First-principles data

formula; space group; functional; electronic contribution to the dielectric constant; refractive index; birefringence; sub-bandgap reflectance; clamped-ion polarisability [Å³ per formula unit]
Zn3B7O13Cl; R3c; HSE06; 3.00; 1.73; 0.039; 0.072; 21.1